{"formula": "a-InGaZnO4", "case": "O atom (bonded to 2 In and 1 Zn; 3.18 Å from the defect) at an O vacancy (charge 0; the missing O was bonded to 1 In, 1 Ga and 1 Zn; nearest metals In at 1.8 Å, Zn at 1.9 Å, Ga at 2.3 Å, In at 2.9 Å and In at 3.5 Å)", "xc": "HSE06 on r2SCAN geometries", "remark": "such values missed their lab check; a learned potential made the glass", "¹⁷O quadrupole coupling constant (C_Q) [MHz]": 4.94}